Simulation summary

Calculations on a 2D slab of NbWS$_{4}$ (both in-plane lattice constants changed by +0.8%) with GFN1-xTB (tight binding) yield a density of states within about 0.2 eV of the Fermi energy of 0.831 states/eV per atom, an E$_{strain}$ of 1.549 meV/atom and an average in-plane stress σ$_{2D}$ (+ tensile, − compressive) of 0.776 N/m.

Calculations on Li$_{2}$F (No. 164) (uniaxially strained by +1.6% along [11$\bar{2}$0]) with PBE (remark: doubtful) yield a density of states within about 0.2 eV of the Fermi energy of 0.137 states/eV per atom.

Calculations on hexagonal close-packed Ti with WC yield a density of states within about 0.2 eV of the Fermi energy of 1.071 states/eV per atom.

With LDA, we obtain for VInS2Se2 (P3m1, no. 156) a density of states within about 0.2 eV of the Fermi energy of 0.734 states/eV per atom, a spin polarisation near the Fermi level of -25.19 % and a max. atomic spin moment m$_{s}$ of 0.622 Bohr magnetons.